Simulation summary

Calculations on the recoil ejection of ZnBr from the surface of amorphous InGaZnO4 slab, bare before O was replaced by 2 Br at 0.9 per nm² (ZnBr (bridging ligands included) given a 12.58 eV kick normal to and out of the surface, 2 Zn-O, 1 Zn-Br and 1 Br-Zn bonds to the surface, Zn lying 1.53 Å below the top atom, 1.16 nm² lateral cell, 0 K, one MD run) with r2SCAN molecular dynamics (remark: a learned potential made the glass) yield an attractive force drawing ZnBr back to the surface after 14.11 fs of 1.9 eV/Å, an attractive force drawing ZnBr back to the surface after 25.51 fs of 2.38 eV/Å, an attractive force drawing ZnBr back to the surface after 39.84 fs of 2.61 eV/Å, an attractive force drawing ZnBr back to the surface after 55.27 fs of 2.66 eV/Å, an attractive force drawing ZnBr back to the surface after 71.54 fs of 2.8 eV/Å and an attractive force drawing ZnBr back to the surface after 88.47 fs of 2.57 eV/Å.